First-principles data

elementary step WO₂Cl₂* + Al* → WO₂Cl* + AlCl* on W(110) by harmonic transition-state theory on r2SCAN+rVV10//rev-vdW-DF2 (remark: the same calculation in rev-vdW-DF2 missed its lab check on barriers; a pose with a barely broken bond is lower; the barrier may be too low, as DFT didn't follow the whole path) → base-10 logarithm of the per-site forward rate constant in s⁻¹ at 200 °C and unit coverages 9.2, base-10 logarithm of the per-site forward rate constant in s⁻¹ at 300 °C and unit coverages 9.9, base-10 logarithm of the per-site forward rate constant in s⁻¹ at 400 °C and unit coverages 10.3
planar-constrained hexagonal h-Al₀.₆₇Sc₀.₃₃N with 16.7% of the cations replaced by In, fully relaxed, single Al₂₄Sc₁₆In₈N₄₈ SQS by r2SCAN+rVV10 → cell volume normalized per cation site 23.44 Å³, c/a ratio 1.264
low-density a-InGaZnO₄ (ρ = 4.75 g/cm³), O atom (bonded to 1 In, 1 Ga and 2 Zn; 2.62 Å from the defect) at an O vacancy holding one H (charge -1; as H on metal; the missing O was bonded to 1 In, 1 Ga and 1 Zn; nearest metals In at 1.7 Å, Zn at 1.8 Å, Ga at 2.3 Å, In at 3.7 Å and In at 4.2 Å) by LAK on r2SCAN geometries (remark: such values missed their lab check; a learned potential made the glass; metals trap two of the electrons, and in HSE06 such forms are almost never as stable as charge +1) → C_Q(¹⁷O) -1.72 MHz
H₂O₂ adsorbate on the clean (0001) surface of cobalt, molecular adsorption, coverage 1.19 nm⁻² by r2SCAN+rVV10 (remark: at best metastable, as a reacted form is lower in r2SCAN+rVV10) → adsorbate charge state from Bader charge analysis (net charge, electron gain negative) -0.07 e, work function shift upon adsorption -0.07 eV, adsorbate spin magnetic moment from Hirshfeld partitioning (absolute value) 0.04 Bohr magnetons
amorphous In-Ga-Zn oxide (In:Ga:Zn = 4:1:1), O atom (of a hydroxyl; neighbours In at 2.12 Å (which has 5 O), In at 2.21 Å (6 O), Zn at 2.36 Å (5 O); H at 0.984 Å; 0.98 Å from the defect) at interstitial H (charge +1; as a hydroxyl; nearest metals Ga at 2.5 Å, In at 2.5 Å, In at 2.5 Å, Zn at 2.7 Å and In at 3.3 Å) by LAK on r2SCAN geometries (remark: such values missed their lab check; a learned potential made the glass) → C_Q(¹⁷O) -5.03 MHz, EFG asymmetry parameter η 0.53
R3m-phase InGaZnO₄ doped on the In site at Hf/(Hf + In) = 25 at.% (3.1×10²¹ Hf atoms/cm³), crystalline, separate Ga and Zn layers, periodic dopants (q = 0), undoped r2SCAN cell, w/o SOC by DFT-r2SCAN (remark: not checked against measurements) → ΔE_VBM (doped minus undoped, host cores aligned) 0.032 eV, spectral weight retained by the valence band edge 98 %, VBM weight on Hf 0.1 %, energy shift of the bottom of the conduction band on doping, with the cores of the host atoms lined up 0.107 eV, CBM spectral weight 97 %, Hf contribution to the conduction band minimum 2.7 %
monoclinic HfO₂, space group P21/c, doped with lanthanum (12.5% of cation sites) and containing 3.12% compensating oxygen vacancies, epitaxially strained to the (111) plane of the polar phase at +2% biaxial strain, in its own lowest-energy orientation, single Hf₂₈La₄O₆₂ SQS by r2SCAN+rVV10 → effective number of nearest neighbors of La 6.5, average bond length of La 2.393 angstrom, effective number of nearest neighbors of Hf 6.4, average bond length of Hf 2.119 angstrom, effective number of nearest neighbors of O 3.2, average bond length of O 2.130 angstrom
cubic InP (F-43m), In-site Na, most stable configuration of each charge state by DD-r2SCAN → relaxation volume ΔV_rel of the -1 charge state, Fermi energy at the valence band edge 7.4 Å³, relaxation volume ΔV_rel of the -1 charge state, Fermi energy at the conduction band edge -6.7 Å³, dΔE_f/dε for (001) in-plane biaxial strain (positive in tension), q = -1, ε_F = 0 at the VBM -30 meV/%, rate of change of the formation energy with uniaxial-stress tensile strain along [110], q = -1, Fermi energy at the valence band edge, lowest value over orientations -26 meV/%, upper limit over orientations of the formation energy vs. tensile strain slope, uniaxial stress along [110], charge -1, Fermi energy at the valence band edge -4 meV/%
diamond cubic Si, Sb-N pair (Sb(Si)–Nᵢ), Cs-symmetric defect, net charge +2 by PBEsol at r2SCAN's lattice → average distance between the defect N and its 2 neighbouring Si atoms in a supercell of 64 lattice sites sampled at a single k-point 1.730 angstrom
interstitial H in amorphous In-Ga-Zn oxide (In:Ga:Zn = 1:3:6), mean over sites, Fermi level at the conduction band minimum, against ½H2 by DFT-HSE06 (remark: a learned potential made the glass; not checked against measurements; some of its traps are shallow in r2SCAN, and may ionise in a larger cell) → defect formation energy, q = -1 0.40 eV
Σ13 (510)[001] symmetric tilt grain boundary in C11b MoSi2 by DFT-PBEsol (remark: not checked against measurements) → grain boundary formation energy 1.647 J/m²
aqueous-phase oxidation of Si(OH)F₂-SiH₃ (a model cluster for silicon) by HO₂⁻ at the Si-Si bond, reactants plus 3 explicit H2O, etchant conc. 1 M, multistep oxidative route by r2SCAN-D4/SMD//B3LYP-D4 (remark: this method missed its lab check) → G_rel of the reactant complex (RC) at 25 °C, with the infinitely separated reactants set to zero -32.5 kJ mol⁻¹, ΔG(separated reactants → TS1) for Si-O formation with 2 H transfers at 25 °C -5.3 kJ mol⁻¹, Gibbs free energy change for forming the intermediate adduct from the separated reactants at 25 °C -43.2 kJ mol⁻¹, second transition-state free energy at 25 °C for silicon–oxygen bond formation with hydrogen transfer and cleavage of the Si–Si and O–O bonds, referenced to infinitely separated reactants -47.2 kJ mol⁻¹, relative free energy of the product complex (PC) at 25 °C, with the sum of the isolated reactants set to zero -578.5 kJ mol⁻¹